rhombohedral Fe2O3 (R-3c, #167), Br-on-O substitution, 1 in 24
functional: r2SCAN
remark: doubtful
average DOS within approximately ±0.4 eV of the Fermi level: 0.270 states/eV per atom
spin polarization around the Fermi energy: -89.34 %
largest atomic spin magnetic moment: 3.962 μ_B

orthorhombic CuCoNiS4 (Imma, #74), neutral S-site vacancy (next to 2 Co, 1 Cu and 1 Ni), 28-atom cell, from the pure elements
functional: MACE-MPA-0 (machine-learned potential)
ΔE_f: 1.5 eV

V2AgO6 (P-1), (100) surface, 13.8 Å film
functional: HISS
magnetic moment: 0.1 μB/atom

Fe4Pt3Pd (P4/mmm), neutral Pd vacancy, 32-atom cell
functional: r2SCAN
average DOS within approximately ±0.4 eV of the Fermi level: 0.621 states/eV per atom
spin polarization around the Fermi energy: -54.74 %
cell spin magnetic moment: 55.56 μ_B
largest atomic spin magnetic moment: 3.198 μ_B

tetragonal Cs4CrTe4 (I-42m, #121), (110)-oriented surface, 15.9 Å film
functional: PBEsol
conduction band minimum below the vacuum level: 3.0 eV

tetragonal ScTiAl6 (P4/mmm, #123), neutral antisite Al on the Ti sublattice, 64-atom cell
functional: r2SCAN
average DOS within approximately ±0.4 eV of the Fermi level: 0.387 states/eV per atom

Rb2NaLiTe2 (P-4m2), neutral Li vacancy, 24-atom cell
functional: HSE06
calculated largest eigenvalue gap in the neighborhood of the Fermi level: 2.679 eV
calculated ε(lowest unoccupied) − ε(highest occupied): 0.000 eV
cell spin magnetic moment: 1 μ_B
largest atomic spin magnetic moment: 0.161 μ_B

La2NTe (Cccm), neutral Te vacancy, 32-atom cell
functional: r2SCAN
average DOS within approximately ±0.4 eV of the Fermi level: 0.564 states/eV per atom

rhombohedral Ta3CSe3 (R-3, #148), 2D slab, 1 layer
functional: LDA
remark: doubtful: the average over energy may be far from the value at the Fermi level itself, and can even change the other way
average DOS within approximately ±0.2 eV of the Fermi level: 0.407 states/eV per atom

tetragonal Ti3MnFe2 (P4/mmm, #123)
functional: PBEsol
average DOS within approximately ±0.4 eV of the Fermi level: 0.649 states/eV per atom
spin polarization around the Fermi energy: -18.16 %
largest atomic spin magnetic moment: 0.506 μ_B

monoclinic Ag2In2S3Te (C2, #5), As-on-S substitution (site 2 of 2), 1 in 12
functional: HISS
calculated largest eigenvalue gap in the neighborhood of the Fermi level: 1.177 eV
calculated ε(lowest unoccupied) − ε(highest occupied): 1.177 eV
cell spin magnetic moment: 1 μ_B
largest atomic spin magnetic moment: 0.397 μ_B

rhombohedral La2CuSi (R3m, #160), neutral O in an interstitial position, 32-atom cell
functional: PBEsol
average DOS within approximately ±0.4 eV of the Fermi level: 0.619 states/eV per atom

Pd2S3 (Pmmn)
functional: vdW-DF-cx
mean atomic volume: 21 Å3/atom

tetragonal Ta5Mn4Rh (P4/mmm, #123)
functional: HSE06
remark: doubtful: it includes the strain energy of another functional's geometry
formation energy per atom: 0.2 eV/atom

monoclinic Ta2NbSbO10 (Pm, #6)
functional: PBEsol
orientationally averaged electronic relative permittivity ε_r,∞: 4.136
directionally averaged long-wavelength refractive index: 2.034

CaMg2S3 (Immm)
functional: HSE06
remark: doubtful
CBM effective mass: 0.42 m0

tetragonal Ti2Rh (I4/mmm, #139), Ru-on-Rh substitution, 1 in 9
functional: PBEsol
average DOS within approximately ±0.4 eV of the Fermi level: 0.663 states/eV per atom

tetragonal Cd5S4Se (I-4, #82)
functional: SevenNet-0+D3(BJ) (machine-learned potential)
formation energy per atom: -0.7 eV/atom

La3YIn4 (P4/mmm)
functional: r2SCAN
unit-cell parameter a: 3.873 angstrom
lattice constant c: 15.89 angstrom

orthorhombic Cs2CaICl3 (Immm, #71)
functional: WC
formation energy per atom: -2.3 eV/atom

tetragonal Co4Ga3Ge (P4/mmm, #123), (110)-oriented surface, 6.0 Å film
functional: LDA
remark: doubtful: it includes the strain energy of another functional's geometry
E_surf: 1.8 J m-2

tetragonal Cr3Ni12Zn (P4/mmm, #123), Pd-on-Ni substitution (site 1 of 5), 8.33% Pd
functional: r2SCAN
average DOS within approximately ±0.4 eV of the Fermi level: 1.094 states/eV per atom
spin polarization around the Fermi energy: 30.94 %
cell spin magnetic moment: 8.12 μ_B
largest atomic spin magnetic moment: 3.065 μ_B

half-Heusler TiPtGe (F-43m, #216), Sc-on-Pt substitution, 1 in 8
functional: MS0
cell spin magnetic moment: 3 μ_B
largest atomic spin magnetic moment: 0.620 μ_B

tetragonal Rb2AgBiCl6 (I4/m, #87)
functional: SG4
directional harmonic mean hole mass ⟨1/m_h*⟩⁻¹: 0.565 m0

trigonal Ru3RhPt2 (P3m1, #156)
functional: r2SCAN
formation energy per atom: 0.0 eV/atom

monoclinic Ba3Pd2Zn4 (C2/m, #12)
functional: PBEsol
elastic Debye temperature θ_D: 159.1 K

cubic ZrNi4Cu (F-43m, #216), neutral Cu-site vacancy, 24-atom cell, from the pure elements
functional: HSE06
remark: doubtful: it includes the strain energy of another functional's geometry
ΔE_f: 1.9 eV

monoclinic Mg2ZnNiO4 (Pm, #6)
functional: rigid-ion Morse (force field)
remark: doubtful: the cell and its end members may not have kept one structure
E_mix (ref. MgZnO2 and MgNiO2, both P3m1): 20.55 meV per atom

monoclinic Mn16SiGe (C2/m, #12)
functional: SevenNet-l3i5 (machine-learned potential)
formation energy per atom: 0.0 eV/atom

orthorhombic Mo2S3Te (Pmc21, #26)
functional: r2SCAN+rVV10
unit-cell parameter a: 3.261 angstrom
lattice parameter b: 5.616 angstrom
lattice constant c: 13.15 angstrom

hexagonal Sc3Cu3SiGe2 (P-62m, #189)
functional: LDA
remark: doubtful: it includes the strain energy of another functional's geometry
formation energy per atom: -0.7 eV/atom

BaSrCu6O8 (Immm)
functional: HSE06
remark: doubtful
largest atomic spin magnetic moment: 0.649 μ_B